Computed values

According to DFT-PBEsol, cubic molybdenum copper selenide MoCu3Se4 (P-43m) has a V/N of 21.0 Å³ per atom.
According to SevenNet-0 (machine-learned potential), LiPd2 (Fd-3m) has a V/N of 17.3 Å³ per atom.
According to DFT-PBEsol, tetragonal Fe-Pt-Pd compound FePt6Pd (I4/mmm) has a V/N of 14.6 Å³ per atom.
According to DFT-r2SCAN, Cd4HgO5 (I4/m) has a V/N of 13.5 Å³ per atom.